Calculated properties

## α-AlF3(01-12) with one extra AlF3 formula unit, reaction Al* + F* + CH4(g) → Al(CH3)* + HF(g) at the added Al atom (originally bonded to 5 F), surface area of 1.92 nm² per cell
RPBE//r2SCAN+rVV10 results
remark: not checked against measurements
reaction energy of the ligand's uptake: 1.71 eV

## surface-fluorinated α-Al2O3(0001), 15.3 F nm⁻², reaction Al* + F* + Hacnac(g) → Al(acnac)* + HF(g) (acnac = 4-iminopent-2-en-2-olate) at a top Al atom (originally bonded to 3 O and 3 F), surface area of 1.37 nm² per cell
RPBE//r2SCAN+rVV10 results
remark: not checked against measurements
reaction energy of the ligand's uptake: 1.47 eV

## chlorinated (-111)-oriented slab of monoclinic HfO2 with 9.2 × 10¹⁴ chlorine atoms per cm², reaction Hf(hfac)2* + Cl* + Hhfac(g) → Hf(hfac)3* + HCl(g) at a top Hf atom (originally bonded to 4 O and 3 Cl), surface area of 1.31 nm² per cell
RPBE//r2SCAN+rVV10 results
remark: not checked against measurements; a state may be metastable; crowded by its periodic images; includes the strain of a crowded layer; may include a rearrangement of the surface
reaction energy of the ligand's uptake: -0.47 eV